First-principles data

formula  space group  system  method  result
ordered Cd0.5Zn0.5S  #6  under biaxial strain of +1.5% in the (001) plane, other dimensions fixed  PET-OMat-S (machine-learned potential)  strain-induced change in total energy 4.312 meV per atom; half-trace of the in-plane stress tensor (compression negative) 1.930 GPa
RuCo3  R-3m  -  GGA-PBE  net magnetization 1.06 μ_B/atom